Computed values

r2SCAN+rVV10 run on initially bare tetragonal SrTiO3(001), TiO2-ended, after replacing 9.9 O per nm² by 2 F each, 1.21 nm² cell (remark: a rebuilt layer, which a real surface needn't reach; the slab may be too thin) finished: number of cleaved back bonds in the supercell = 35